r2SCAN+rVV10, averaged at 300 K gives AgNO3·H2O (C2) an average hole effective mass of 4.67 m_0.

r2SCAN, averaged at 300 K gives Al2TeO6 (P42/mnm) an average hole effective mass of 1.38 m_0.

r2SCAN, averaged at 300 K predicts that Se2S (C2, #5) has an average hole effective mass of 0.43 m_0.

r2SCAN+rVV10, averaged at 300 K predicts that RbAu (rubidium auride) (Cmcm, #63) has an average hole effective mass of 0.30 m_0.